{"compound": "complex of one oxygen vacancy and 2 fluorine atoms near the interface of Si4O5N2 on Si(001)", "system": "0.6 Å into the Si from interface 2", "method": "HISS", "remark": "one site in one model; one charge is only metastable; the same calculation in HSE06 missed its lab check", "thermodynamic charge-state transition energy (+1/0) from the top of the silicon valence band [eV]": -0.21}
{"compound": "an O vacancy with added H and OH near the interface of HfO2/SiO2 on Si(001)", "system": "0.1 Å into the amorphous SiO2 from interface 1, the upper (001) face of Si against SiO2", "method": "TASK", "remark": "one site in one model; one charge is only metastable; a lower structure may be missing; the same calculation in HSE06 missed its lab check", "thermodynamic charge-state transition energy (+2/+1) from the top of the silicon valence band [eV]": -0.04, "thermodynamic charge-state transition energy (+2/0) from the top of the silicon valence band [eV]": -0.55, "thermodynamic charge-state transition energy (+1/0) from the top of the silicon valence band [eV]": -1.06}
{"compound": "N on O's site near the interface of SiO2 on Si(001)", "system": "5.5 Å into the amorphous SiO2 from interface 2, at a site bonded to 2 Si", "method": "HSE06", "remark": "one site in one model; this method missed its lab check", "thermodynamic charge-state transition energy (0/-1) from the top of the silicon valence band [eV]": 0.07, "depth of the (0/-1) transition level below the Si conduction band edge [eV]": 1.06, "(0/-1) charge transition level above the VBM of amorphous SiO2 [eV]": 3.83, "conduction band minimum of amorphous SiO2 minus the (0/-1) charge transition level [eV]": 3.64}